First-principles data

Compound	Space group	Case	Functional	Remark	Calculated electronic band gap [eV]
BaZn2Bi2	I4/mmm, no. 139	-	HSE06 hybrid DFT	-	0.00
HgIn4P4S(11-20) slab	R3m, no. 160	4.2 Å film	DFT (PBEsol)	-	1.80
magnesium sulfide(1 0 0) slab	P42/mnm, no. 136	10.2 Å film	HSE12	-	4.92
SmRh2Si2	Fmmm, no. 69	-	HSE06 hybrid DFT	doubtful	0.00